Calculated properties

Calculations on Cu2AgSn (P-6m2) with PET-OMat-S (machine-learned potential) yield an isotropic shear modulus μ (Hill approximation) of 13.59 GPa, a Young's modulus (Voigt–Reuss–Hill average) of 38.60 GPa, a second-order elastic constant C11 of 90.64 GPa, a second-order elastic constant C12 of 80.76 GPa, a second-order elastic constant C13 of 66.13 GPa and a second-order elastic constant C33 of 121.6 GPa.